Simulation summary

formula	case	method	remark	total spin moment m_s of the cell [μB]
awaruite (Ni₃Fe)	Ni-site Cd (CdNi), 1 in 24	DFT (PBEsol)	doubtful	36.61